At the r2SCAN+rVV10 level, tricarbonyl(trimethylenemethane)ruthenium adsorbed on a full inhibitor layer of 1-octanethiol (bound by OctSH → C8H17S* + ½ H2; 5.6 per nm²), less one molecule per cell, on pristine TiN(100) (1.78 nm² supercell) (remark: not checked against measurements; its electronic state is in doubt; the reference layer relaxed to a lower form) shows a molecular adsorption energy, E(surface + molecule) − E(surface) − E(molecule) of -0.46 eV.
According to optB88-vdW//r2SCAN+rVV10, bis(ethylcyclopentadienyl)ruthenium adsorbed on F/NH-terminated amorphous Si$_{3}$N$_{4}$ (4.3 F nm⁻², 4.3 NH nm⁻²) (1.16 nm² supercell) (remark: not checked against measurements; crowded by its periodic images; one patch of a glass that a learned potential made; the slab has a lower form) has a molecular adsorption energy, E(surface + molecule) − E(surface) − E(molecule) of -1.07 eV.
At the rev-vdW-DF2//r2SCAN+rVV10 level, HfCl4 adsorbed on a full inhibitor layer of (dimethylamino)trimethylsilane (bound by SiMe3(NMe2) → SiC3H9* + C2H6N*; 1.2 per nm²) on (2×1)-O/W(110) with 1/2 ML of O at 3-fold sites (1.70 nm² supercell) (remark: not checked against measurements) shows a molecular adsorption energy, E(surface + molecule) − E(surface) − E(molecule) of -1.40 eV.
At the ωB97M-V//r2SCAN+rVV10 level, bis(tert-butylimido)bis(dimethylamido)molybdenum adsorbed on Si(100)-(2×1), with one H on each dimer atom (2.36 nm² cell) (remark: not checked against measurements) shows a molecular adsorption energy, E(surface + molecule) − E(surface) − E(molecule) of -0.83 eV.
According to r2SCAN+rVV10, HfCl4 adsorbed on a full inhibitor layer of octylphosphonic acid (bound by OctPO3H2 + OH* → PC8H18O3* + H2O; 4.1 per nm²), less one molecule per cell, on OH-terminated amorphous SiO$_{2}$ (4.1 OH nm⁻²) (1.45 nm² supercell) (remark: not checked against measurements; it binds more strongly between the inhibitors; one patch of a glass that a learned potential made; the reference layer relaxed to a lower form; the slab has a lower form) has a molecular adsorption energy, E(surface + molecule) − E(surface) − E(molecule) of -0.66 eV.
According to rev-vdW-DF2//r2SCAN+rVV10, MoCl5 adsorbed on a full inhibitor layer of 1,2-ethanedithiol (bound by ethanedithiol + OH* → C2H5S2* + H2O; 2.7 per nm²) on OH-terminated amorphous Al$_{2}$O$_{3}$ (7.2 OH nm⁻²) (1.11 nm² supercell) (remark: not checked against measurements; one patch of a glass that a learned potential made; the reference layer relaxed to a lower form; the slab has a lower form) has a molecular adsorption energy, E(surface + molecule) − E(surface) − E(molecule) of -1.24 eV.
At the optB88-vdW//r2SCAN+rVV10 level, bis(cyclopentadienyl)cobalt adsorbed on a full inhibitor layer of acetic acid (bound by AcOH → C2H3O2* + ½ H2; 6.8 per nm²), less one molecule per cell, on bare Co(0001) (1.47 nm² cell) (remark: not checked against measurements; its electronic state is in doubt; the inhibitors move aside, over an unknown barrier) shows a molecular adsorption energy, E(surface + molecule) − E(surface) − E(molecule) of -0.91 eV.
According to rev-vdW-DF2//r2SCAN+rVV10, bis(hexafluoroacetylacetonato)copper adsorbed on a full inhibitor layer of butanethiol (bound by BuSH → C4H9S* + ½ H2; 6.1 per nm²), less one molecule per cell, on bare (111) face of copper (1.48 nm² supercell) (remark: not checked against measurements; the adsorbed precursor is ionized, so this holds only at about one per cell) has a molecular adsorption energy, E(surface + molecule) − E(surface) − E(molecule) of -1.09 eV.
According to r2SCAN+rVV10, tetrakis(dimethylamido)hafnium adsorbed on a full inhibitor layer of 3-hexyne (bound by hexyne → C6H10*; 0.6 per nm²) on disordered RuO$_{2}$ adlayer on Ru(0001) with surface OH coverage of 3.8 per nm² (model of native RuOx on Ru) (1.57 nm² supercell) (remark: not checked against measurements; one patch of a glass that a learned potential made) has a molecular adsorption energy, E(surface + molecule) − E(surface) − E(molecule) of -3.25 eV.
According to HSE06-D3(BJ)//r2SCAN+rVV10, tetrakis(dimethylamido)zirconium adsorbed on a full inhibitor layer of butanethiol (bound by BuSH + OH* → C4H9S* + H2O; 3.0 per nm²) on hydroxylated m-ZrO$_{2}$(-111) slab carrying 4.5 bridging OH per nm² (1.33 nm² supercell) (remark: not checked against measurements) has a molecular adsorption energy, E(surface + molecule) − E(surface) − E(molecule) of -1.08 eV.
At the r2SCAN+rVV10 level, tetrakis(dimethylamido)hafnium adsorbed on a full inhibitor layer of ethanol (bound by EtOH → C2H5O* + H*; 5.1 per nm²) on clean C54-TiSi$_{2}$(001) surface (1.57 nm² supercell) (remark: not checked against measurements; the slab has a lower form) shows a molecular adsorption energy, E(surface + molecule) − E(surface) − E(molecule) of -0.62 eV.
According to optB88-vdW//r2SCAN+rVV10, (cyclopentadienyl)tris(dimethylamido)hafnium adsorbed on (0001)-oriented Ru with a (2×2) superstructure of hcp-bound O (one O per four surface Ru atoms) (1.01 nm² supercell) (remark: not checked against measurements; crowded by its periodic images; the adsorbed molecule has a nearly broken bond) has a molecular adsorption energy, E(surface + molecule) − E(surface) − E(molecule) of -2.19 eV.
According to rev-vdW-DF2//r2SCAN+rVV10, pentakis(dimethylamido)tantalum adsorbed on a full inhibitor layer of bis(dimethylamino)dimethylsilane (bound by SiMe2(NMe2)2 → SiC4H12N* + C2H6N*; 1.3 per nm²), less one molecule per cell, on clean c-TaN(100), distorted (1.54 nm² supercell) (remark: not checked against measurements; its electronic state is in doubt; the ideal slab's distortion is peculiar to this cell) has a molecular adsorption energy, E(surface + molecule) − E(surface) − E(molecule) of -1.40 eV.
At the optB88-vdW//r2SCAN+rVV10 level, H2 adsorbed on AlN(0001), with NH2 on three in four of the top Al atoms and NH3 on the rest, carrying the product of Mo(cht)(CO)3 → Mo(cht)(CO)2* + CO (1.00 nm² supercell) (remark: not checked against measurements; the polar slab has an unscreened field) shows a molecular adsorption energy, E(surface + molecule) − E(surface) − E(molecule) of -0.12 eV.
According to optB88-vdW//r2SCAN+rVV10, Mo(CO)6 adsorbed on hydroxylated (0001) face of hexagonal wurtzite ZnO with OH in bridging positions at 5.6 groups per nm² (1.08 nm² supercell) (remark: not checked against measurements; the polar slab has an unscreened field) has a molecular adsorption energy, E(surface + molecule) − E(surface) − E(molecule) of -0.57 eV.
According to r2SCAN+rVV10, MoF6 adsorbed on aminated m-HfO$_{2}$(001) (3.8 μ-NH$_{2}$ and 3.8 μ-OH per nm²) (1.06 nm² supercell) (remark: not checked against measurements; includes a surface proton's move; the slab has a lower form) has a molecular adsorption energy, E(surface + molecule) − E(surface) − E(molecule) of -1.52 eV.
According to optB88-vdW//r2SCAN+rVV10, H2 adsorbed on a full inhibitor layer of bis(dimethylamino)dimethylsilane (bound by SiMe2(NMe2)2 + H* → SiC4H12N* + C2H7N; 2.0 per nm²) on amorphous MoO$_{3}$ with 4.1 × 10¹⁴ OH/cm² (model of Mo native oxide) (1.46 nm² supercell) (remark: r2SCAN+rVV10 missed its lab check on layers' densities and losses; one patch of a glass that a learned potential made) has a molecular adsorption energy, E(surface + molecule) − E(surface) − E(molecule) of -0.19 eV.
According to r2SCAN+rVV10, tetrakis(dimethylamido)hafnium adsorbed on a full inhibitor layer of (dimethylamino)trimethylsilane (bound by SiMe3(NMe2) → SiC5H14N* + H*; 2.7 per nm²), less one molecule per cell, on bare CoSi2(111), ending in a Si-Co-Si trilayer (1.10 nm² cell) (remark: not checked against measurements) has a molecular adsorption energy, E(surface + molecule) − E(surface) − E(molecule) of -1.17 eV.
At the optB88-vdW//r2SCAN+rVV10 level, Mo(CO)6 adsorbed on a full inhibitor layer of hexanethiol (bound by HexSH → C6H13S* + ½ H2; 5.9 per nm²), less one molecule per cell, on bare (110) face of molybdenum (1.54 nm² supercell) (remark: not checked against measurements; the reference layer relaxed to a lower form) shows a molecular adsorption energy, E(surface + molecule) − E(surface) − E(molecule) of -0.46 eV.
At the optB88-vdW//r2SCAN+rVV10 level, tricarbonyl(trimethylenemethane)ruthenium adsorbed on a full inhibitor layer of butylphosphonic acid (bound by BuPO3H2 → PC4H10O3* + ½ H2; 4.8 per nm²), less one molecule per cell, on bare (111) face of platinum (1.67 nm² supercell) (remark: not checked against measurements; the reference layer relaxed to a lower form) shows a molecular adsorption energy, E(surface + molecule) − E(surface) − E(molecule) of -0.91 eV.
According to rev-vdW-DF2//r2SCAN+rVV10, MoF6 adsorbed on Si$_{0.5}$Ge$_{0.5}$(100) with Si–Ge dimers each carrying OH on the Si and H on the Ge, the OH alternating sides along the row (1.22 nm² supercell) (remark: not checked against measurements; an electron probably moves on adsorption; one random arrangement of the alloy) has a molecular adsorption energy, E(surface + molecule) − E(surface) − E(molecule) of -0.92 eV.
At the ωB97M-V//r2SCAN+rVV10 level, tetrakis(tert-butoxo)hafnium adsorbed on (0001)-oriented 4H-SiC whose topmost Si atoms each carry one chemisorbed H (1.56 nm² supercell) (remark: not checked against measurements; on the hexagonally stacked one of this polytype's two terraces) shows a molecular adsorption energy, E(surface + molecule) − E(surface) − E(molecule) of -0.88 eV.
At the HSE06-D3(BJ)//r2SCAN+rVV10 level, MoO2Cl2 adsorbed on a full inhibitor layer of butylphosphonic acid (bound by BuPO3H2 → PC4H10O3* + H*; 2.8 per nm²), less one molecule per cell, on wurtzite CoO(0001) with 5.7 bridging OH per nm² (a model of native cobalt oxide) (1.40 nm² supercell) (remark: not checked against measurements; includes a rearrangement of the surface) shows a molecular adsorption energy, E(surface + molecule) − E(surface) − E(molecule) of -2.14 eV.
According to optB88-vdW//r2SCAN+rVV10, H2 adsorbed on amorphous TiO$_{2}$ surface with 4.1 OH groups per nm² after chemisorption of Mo(C$_{6}$H$_{6}$)$_{2}$ as Mo(C$_{6}$H$_{6}$)* with elimination of C$_{6}$H$_{6}$ (1.46 nm² supercell) (remark: not checked against measurements; one patch of a glass that a learned potential made; the precursor's own reaction is doubtful) has a molecular adsorption energy, E(surface + molecule) − E(surface) − E(molecule) of -0.55 eV.